DFT results

low-density amorphous structure of InGaZnO₄ at 5.53 grams per cubic centimetre, Zn atom (neighbours O at 1.89, 1.99, 2.03 and 2.12 Å; nearest metal Ga at 2.61 Å; 2.71 Å from the defect) at interstitial H (charge 0; as H on metal; nearest metals Zn at 1.7 Å, In at 2.4 Å, Zn at 2.7 Å, Zn at 3.0 Å and Zn at 3.8 Å) | LAK on r²SCAN geometries (remark: a learned potential made the glass; the structure isn't a minimum in HSE06; the isotropic part lacks core polarization; this form is never the stable one in HSE06) | isotropic ⁶⁷Zn hyperfine coupling constant -10.9 MHz | smallest-magnitude principal value of the ⁶⁷Zn hyperfine tensor -10.0 MHz | intermediate-magnitude principal value of the ⁶⁷Zn hyperfine tensor -11.0 MHz | principal ⁶⁷Zn hyperfine coupling constant of largest magnitude -11.5 MHz
amorphous oxide of Ga and Zn in the atomic ratio 1:5, Zn atom (neighbours O at 1.94, 1.97, 1.99 and 2.16 Å; H at 1.77 Å; nearest metal Zn at 2.69 Å; 1.77 Å from the defect) at interstitial H (charge 0; as H on metal; nearest metals Zn at 1.8 Å, Zn at 1.8 Å, Zn at 2.6 Å, Zn at 2.7 Å and Zn at 3.1 Å) | HSE06 on r²SCAN geometries (remark: a learned potential made the glass; the structure isn't a minimum in HSE06; the isotropic part lacks core polarization; this form is never the stable one in HSE06) | isotropic ⁶⁷Zn hyperfine coupling constant -61.1 MHz | smallest-magnitude principal value of the ⁶⁷Zn hyperfine tensor -44.7 MHz | intermediate-magnitude principal value of the ⁶⁷Zn hyperfine tensor -66.2 MHz | principal ⁶⁷Zn hyperfine coupling constant of largest magnitude -72.6 MHz
In-Ga-Zn oxide (amorphous, 1:3:6 metal atomic ratio), Zn atom (neighbours O at 1.93, 1.98, 2.01 and 2.33 Å; nearest metal Zn at 2.73 Å; 3.74 Å from the defect) at an O vacancy (charge +1; the missing O was bonded to 2 Ga and 1 Zn; nearest metals Ga at 1.7 Å, Zn at 2.6 Å, Zn at 3.1 Å, Ga at 3.2 Å and Zn at 3.5 Å) | HSE06 on r²SCAN geometries (remark: not checked against measurements; a learned potential made the glass; the isotropic part lacks core polarization; this form is never the stable one in HSE06) | isotropic ⁶⁷Zn hyperfine coupling constant 12.0 MHz | smallest-magnitude principal value of the ⁶⁷Zn hyperfine tensor 11.8 MHz | intermediate-magnitude principal value of the ⁶⁷Zn hyperfine tensor 11.9 MHz | principal ⁶⁷Zn hyperfine coupling constant of largest magnitude 12.2 MHz
In-Ga-Zn oxide (amorphous, 1:1:4 metal atomic ratio), Zn atom (neighbours O at 1.97, 2.04 and 2.06 Å; nearest metal Zn at 2.74 Å; 1.7 Å from the defect) with the most spin in its sphere at an O vacancy (charge +1; the missing O was bonded to 1 In and 3 Zn; nearest metals Zn at 1.7 Å, Zn at 1.7 Å, Zn at 1.9 Å, In at 2.4 Å and Ga at 3.6 Å) | r2SCAN (remark: not checked against measurements; a learned potential made the glass; the isotropic part lacks core polarization; this form is never the stable one in HSE06) | isotropic ⁶⁷Zn hyperfine coupling constant 293 MHz | smallest-magnitude principal value of the ⁶⁷Zn hyperfine tensor 285 MHz | intermediate-magnitude principal value of the ⁶⁷Zn hyperfine tensor 286 MHz | principal ⁶⁷Zn hyperfine coupling constant of largest magnitude 307 MHz